Calculated properties

The (110) surface plane of AgCd₂AlTe₄ in I4̄2m was studied in r2SCAN+rVV10, where its electron affinity E_ea calculated with a semilocal XC functional equals 4.07 eV and its ionisation energy I at the semilocal level equals 5.47 eV.